Computed values

According to r2SCAN, the (0001) surface plane of trigonal Mn₂Ga₂Si in P3̄m1, #164 (5.0 Å film) (remark: doubtful) has a density of states within about 0.2 eV of the Fermi level of 0.499 states/eV per atom and a spin polarisation near the Fermi level of -25.27 %.
According to HSE06, the (010) surface plane of monoclinic Pb₄SSeTe₂ in C2/m, #12 (8.8 Å film) has an ionization energy of 5.08 eV.
At the vdW-DF-C09 level, WS2O in P4/mmm shows a density of states within about 0.4 eV of the Fermi level of 0.319 states/eV per atom, a shear modulus (Hill average) of 63.35 GPa, a Young's modulus (Hill average) of 165.0 GPa, a Poisson's ratio (Hill average) of 0.302, a longitudinal speed of sound in a polycrystal of 6.507 km/s and a transverse speed of sound in a polycrystal of 3.462 km/s.
At the PBEsol level, the (101) surface plane of tetragonal praseodymium oxytelluride in I4/mmm, #139 (7.6 Å film) shows a work function of 2.16 eV.
According to r2SCAN, Sr substituting for Nb in Nb2AlC MAX phase in P63/mmc (1 in 16) has a lattice constant a of 3.140 Å, a lattice constant c of 14.10 Å, a mean distance from the doped site to its 3 nearest neighbours of 2.503 Å and a change in volume per atom of 3.375 %.
At the r2SCAN level, neutral Inᵢ in orthorhombic Au₁₂In₃Bi in Amm2, #38 (32-atom cell) shows a largest shift of a host atom of 1.477 Å.
At the EAM (force field) level, monoclinic Pd₂Pt₅Au₃Ag in Cm, #8 shows a bulk modulus of 228 GPa.
According to HSE06, the (001) surface plane of orthorhombic Ag₂ZnF₅ in Cmcm, #63 (10.6 Å film) (remark: doubtful: it includes the strain energy of another functional's geometry) has a surface energy of 0.08 J/m².
At the evGW0@r²SCAN level, cubic strontium aluminum niobate in Fm3̄m, #225 shows a computed widest gap near the Fermi level of 5.019 eV and a computed gap between filled and empty levels of 5.019 eV.
At the r2SCAN level, the (100) surface plane of tetragonal MgZrSn in P4/nmm, #129 (10.2 Å film) shows a work function of 3.84 eV.
According to HSE06, Se_O (site 3 of 5) in monoclinic Sc₂HfSiO₇ in Cm, #8 (7.14% Se) has a lattice constant a of 7.291 Å, a lattice constant b of 8.221 Å, a lattice constant c of 5.504 Å, a mean distance from the doped site to its nearest neighbour of 2.226 Å and a change in volume per atom of 7.199 %.
At the HSE06 level, CdSnO3 in R-3c shows a lattice constant a of 5.550 Å, a lattice constant c of 13.88 Å, a density of 7.512 g/cm³, a mean distance to the nearest neighbour of 2.087 Å and a mean distance from Cd to its 3 nearest neighbours of 2.184 Å. In experiments on CdSnO3 (perovskite type, Pnma), the density is 7.615 g/cm³ (X-ray cell volume).
According to DD-r²SCANH, Ge_Sn in orthorhombic SrCaSn₂O₆ in Pmn2₁, #31 (1 in 8) has a computed widest gap near the Fermi level of 4.909 eV and a computed gap between filled and empty levels of 4.909 eV.
At the vdW-DF-cx level, the (010) surface plane of monoclinic Ti₃InN in C2/m, #12 (4.1 Å film) shows a density of states within about 0.2 eV of the Fermi level of 1.086 states/eV per atom.
According to HSE06+D3(BJ), neutral V_Se (site 5 of 8) in trigonal ZrSn₄S₂Se₈ in P3m1, #156 (45-atom cell) has a computed widest gap near the Fermi level of 0.859 eV and a computed gap between filled and empty levels of 0.859 eV.
According to HSE06, the (110) surface plane of tetragonal Fe₂IrAl₃ in P4/mmm, #123 (8.2 Å film) has a computed band gap of 0.00 eV.